Computed values

r²SCAN predicts that barium ruthenate in P3m1 has an E_f of -2.02 eV/atom.
r²SCAN predicts that Tb₃ONSe₂ in C2/m has a shortest Tb–N bond length of 2.17 Å, a shortest Tb–O bond length of 2.28 Å and a shortest Tb–Se bond length of 2.84 Å.